{"compound": "Heusler UAu₂In", "method": "r²SCAN", "largest spin magnetic moment in an atom-centered sphere [μB]": 2.48}
{"compound": "Ti₉Ga₂Al", "space_group": "P4/mmm, No. 123", "method": "r²SCAN", "largest spin magnetic moment in an atom-centered sphere [μB]": 0.49, "energy change from the most favourable altermagnetic order to the most favourable competing order [meV per magnetic atom]": -2.6}
{"compound": "NiF₂", "space_group": "Pbcn, No. 60", "method": "r2SCAN+U", "largest spin magnetic moment in an atom-centered sphere [μB]": 1.75, "avg. spin splitting (VBM − 1 eV to VBM) [eV]": 0.036, "mean spin splitting ⟨ΔE_s⟩ of the empty bands (lowest 1 eV) [eV]": 0.031, "energy change from the most favourable altermagnetic order to the most favourable competing order [meV per magnetic atom]": 4.3, "experimental value": "NiF2 (rutile, P42/mnm): ordered moment 2 μB (for Ni)"}
{"compound": "FeRhIr₆", "space_group": "P4/mmm, No. 123", "method": "r²SCAN", "largest spin magnetic moment in an atom-centered sphere [μB]": 3.22}
{"compound": "Ba₃CaIr₂O₉", "space_group": "P3̄m1, No. 164", "method": "r²SCAN", "largest spin magnetic moment in an atom-centered sphere [μB]": 0.80}
{"compound": "Tl₂PaCl₆", "space_group": "P2₁/c, No. 14", "method": "r2SCAN+rVV10", "largest spin magnetic moment in an atom-centered sphere [μB]": 0.91, "avg. spin splitting (VBM − 1 eV to VBM) [eV]": 0.001, "mean spin splitting ⟨ΔE_s⟩ of the empty bands (lowest 1 eV) [eV]": 0.005, "energy change from the most favourable altermagnetic order to the most favourable competing order [meV per magnetic atom]": 0.0}
{"compound": "Na₂CaPuSe₄", "space_group": "P2/m, No. 10", "method": "r2SCAN+rVV10", "largest spin magnetic moment in an atom-centered sphere [μB]": 4.21}
{"compound": "Rb₂NpI₄Cl₂", "space_group": "C2/m, No. 12", "method": "r2SCAN+U", "largest spin magnetic moment in an atom-centered sphere [μB]": 2.94}
{"compound": "Tl₂Gd₃Cu₅S₈", "space_group": "Cm, No. 8", "method": "r²SCAN", "largest spin magnetic moment in an atom-centered sphere [μB]": 6.95}
{"compound": "Ba₃CaRu₂O₉", "space_group": "P3̄m1, No. 164", "method": "r²SCAN", "largest spin magnetic moment in an atom-centered sphere [μB]": 1.41}
{"compound": "NiMnSe₄", "space_group": "P2/m, No. 10", "method": "r2SCAN+rVV10", "largest spin magnetic moment in an atom-centered sphere [μB]": 3.11}
{"compound": "ScMnCu₄Zn₂", "space_group": "P4/mmm, No. 123", "method": "r²SCAN", "largest spin magnetic moment in an atom-centered sphere [μB]": 3.83}